First-principles data

BiSc3Se4Te2 [Cm] | rVV10 | computed energy gap 0.84 eV
ordered ScSe0.5S0.5 [R-3m] | HSE12 | computed energy gap 0.00 eV
AuScGe [P63mc], +1% uniaxial deformation along [11-20], cell otherwise fixed | HSE06 | computed energy gap 0.00 eV
RbMgH2F [P4/mmm], +0.75% uniaxial strain along [110] | HSE06 | computed energy gap 3.77 eV